Formula	Space group	Case	Theory	Remark	Result
B<sub>2</sub>H<sub>6</sub> on 1L h-BN, free-standing	-	coverage 0.74 per nm², intact	r2SCAN+rVV10	-	shortest nonbonded distance from adsorbate H to surface B 2.56 Å; largest change in B-H bond length on adsorption -0.004 Å
β-Si3N4	P63/m	C on Si's site next to Hf on Si's site, charge -3, spin 1/2, about C1 symmetry, nucleus: Si with 4 N at 1.77 to 1.91 Å and 1 C at 1.93 Å, 1.93 Å from the atom with the most spin	DD-PBE0 on HSE06 geometries	the isotropic part lacks core polarization	isotropic ²⁹Si hyperfine coupling a 17.8 MHz; axial ²⁹Si hyperfine coupling b (A∥ = a + 2b) 1.34 MHz
hydroxylated (0001) slab of hexagonal La<sub>2</sub>O<sub>3</sub> (OH coverage: 10.0 nm⁻²)	-	surface O atom (bonded to H and 2 La, and to Hf of the adsorbate; 0.2 Å above the adsorbate-free surface's top heavy atom) beside the adsorbed product of the step O-Hf(NEtMe)3* + H2O → O-Hf(NEtMe)2(OH)* + HNEtMe (earlier: Hf(NEtMe)4 binds at O-H and loses NEtMe as HNEtMe), coverage 0.83 per nm²	PBEsol ΔSCF on r2SCAN+rVV10 geometries	its lab check passed, but had no case like this; one of several forms of this termination; the surface is metastable, as it has a lower form; the substrate's O line converged slowly; the product may have lower forms; a little less sure, as it converged slowly	core-level O 1s binding-energy shift (relative to the substrate's own line) 2.72 eV
monoclinic hafnium oxide	-	magnesium–carbon defect pair (Mg<sub>Hf</sub>–C<sub>O</sub>), charge -1, spin 1/2, on the O site with 3 Hf at a mean 2.08 Å, about C1 symmetry, nucleus: O with 4 Hf at 2.11 to 2.28 Å, 2.54 Å from the atom with the most spin	DD-PBE0 on HSE06 geometries	this charge is never the stable one	isotropic ¹⁷O hyperfine coupling a -15.8 MHz; axial ¹⁷O hyperfine coupling b (A∥ = a + 2b) -4.53 MHz; net spin on the atom (in its Voronoi cell) 0.034 electrons
SiO<sub>2</sub>-capped Si<sub>0.75</sub>Ge<sub>0.25</sub>(001) pseudomorphically strained to silicon	-	interstitial H (charge +1; 4.8 Å into the amorphous SiO2 from the interface; nearest its centre are H at 0.0 Å, O at 1.0 Å and O at 1.4 Å) in a stack	PBEsol on HSE06 geometries	atoms' shifts narrowly missed their lab check; one small model of the interface; the alloy is an ordered stand-in	initial-state O 1s binding-energy shift caused by the defect (one atom 1.0 Å from the defect's centre) 2.95 eV; initial-state O 1s binding-energy shift caused by the defect (one atom 1.4 Å from the defect's centre) 1.86 eV; initial-state Si 2p binding-energy shift caused by the defect (one atom 2.3 Å from the defect's centre) 1.45 eV; initial-state O 1s binding-energy shift caused by the defect (one atom 2.4 Å from the defect's centre) 1.29 eV; initial-state Si 2p binding-energy shift caused by the defect (one atom 2.4 Å from the defect's centre, the lower in value of 2 sorts there) 1.24 eV; initial-state Si 2p binding-energy shift caused by the defect (one atom 2.4 Å from the defect's centre, the higher in value of 2 sorts there) 1.37 eV
polar orthorhombic (Pca21) HfO2 with Ce on 6.25% of the cation sites	-	(001) film at +3% biaxial strain, one quasi-random Hf30Ce2O64 cell, uniform polarization reversal with the polar and spacer layers swapping roles	GGA-PBEsol	not checked against measurements	switching barrier 5.7 meV per formula unit; energy of the reversed state relative to the start, with the dopants left in place 0.0 meV per formula unit; spontaneous polarization (half the charge switched along c) 39.7 μC/cm²
dissociation of Si<sub>3</sub>H<sub>8</sub>* into SiH<sub>3</sub>SiHSiH<sub>3</sub>* and H* on the Si-terminated (112) surface of tetragonal WSi<sub>2</sub> precovered with 9.6 Si/nm²	-	1.24 nm² cell	r2SCAN+rVV10//rev-vdW-DF2	the same calculation in rev-vdW-DF2 missed its lab check on clean surfaces' barriers	activation barrier from the adsorbed reactant 0.32 eV; energy of the transition state relative to the gas-phase reactant -0.42 eV
Ir–Cl bond scission in IrCl* to give Ir* and Cl* on N-modified Ir(111) (3.9 N adatoms per nm²)	-	1.03 nm² cell	rev-vdW-DF2	this method missed its lab check on clean surfaces' barriers	activation barrier from the adsorbed reactant 1.39 eV; reverse activation barrier from the separately adsorbed products 0.37 eV; energy of the transition state less that on the clean surface, both relative to the gas 0.84 eV
Ta<sub>2</sub>AlC	#194	iron interstitial migration	PBEsol on r2SCAN geometries	not checked against measurements	migration barrier (within the (001) plane) 0.43 eV; upper bound on the migration barrier (in all three dimensions) 5.67 eV; solution energy at the highest saddle (against bulk Fe) 1.97 eV
amorphous InGaZnO_x (In/Ga/Zn molar ratio 1/4/1)	-	O atom (of a hydroxyl; neighbours Ga at 1.88 Å (which has 4 O), In at 2.10 Å (6 O); H at 0.974 Å; 0.97 Å from the defect) at interstitial H (charge -1; as a hydroxyl; nearest metals Ga at 2.5 Å, Ga at 2.6 Å, In at 2.8 Å, Ga at 2.8 Å and Ga at 3.6 Å)	LAK on r2SCAN geometries	such values missed their lab check; a learned potential made the glass; metals trap two of the electrons, and in HSE06 such forms are almost never as stable as charge +1; the sign means little, as η is near 1	quadrupole coupling C_Q of ¹⁷O -6.52 MHz; field-gradient asymmetry η 0.97
short-circuited TiN(111)/Al<sub>0.67</sub>Sc<sub>0.33</sub>N(0001)/TiN(111) capacitor with a wurtzite film and Ti-terminated electrodes	-	8 cation planes thick, ordered alloy with zigzag chains of the rarer cation, rock-salt TiN strained to fit the film, single domain, with Ga in place of all the outermost cations at its top interface, polarized toward the top interface	RPBE on r2SCAN+rVV10 geometries	not checked against measurements; the electrode is strained by up to 5.6%; an interface reacted	shift of the top interface's electron barrier from the stoichiometric interface's -1.10 eV
non-crystalline In<sub>2</sub>O<sub>3</sub>	-	O atom (bonded to 4 In; 3.21 Å from the defect) at two interstitial H from a split H2 (charge 0; as one H on metal and a hydroxyl; the metals nearest to either H are In at 1.7 Å, In at 2.7 Å, In at 2.8 Å, In at 2.9 Å and In at 3.2 Å)	HSE06 on r2SCAN geometries	such values missed their lab check; a learned potential made the glass; includes a lasting rearrangement of the glass	quadrupole coupling C_Q of ¹⁷O -1.79 MHz
pristine Ru(0001)	-	ordered monolayer of the alkyne C12H5F17 (R-C≡CH → RCC* + ½ H2, R = 1H,1H,2H,2H-perfluorodecyl), 2.65 molecules per nm², 1 per cell	rev-vdW-DF2	this kind of calculation missed its lab check; such tilts were far too large	tilt of the tails from the surface normal 49 degrees
aqueous conversion of [Sn(C3H3O4)(H2O)3]⁺ (distorted seesaw, singlet, ligand bound by 1 carboxyl O, protonated at carboxyl O) to [Sn(C3H3O4)(H2O)2]⁺ (seesaw, singlet, ligand bound by 2 carboxyl O, protonated at carboxyl O)	-	balanced by liquid water; ligand, in any protonation state: malonate	LC-ωPBE-D3(BJ)/SMD//B3LYP-D4 with no outer waters	not checked against measurements	standard Gibbs energy change at 25 °C 3.4 kJ/mol
Zn<sub>4</sub>SeS<sub>3</sub>	#215	tellurium at the selenium position (Te<sub>Se</sub>), an ordered alloy	DD-RSH-CAM	-	distance from the Te atom to its nearest neighbour, S (charge +2) 2.48 Å; displacement of the Te atom from the lattice site (charge +2) 0.62 Å
Zn substituting for Mo at the (112)[1-10] symmetric tilt grain boundary in C11b MoSi2	-	one solute atom per 0.82 nm²	r²SCAN	not checked against measurements	segregation energy from a substitutional site in bulk MoSi2 (negative if bound) (most stable site) -0.85 eV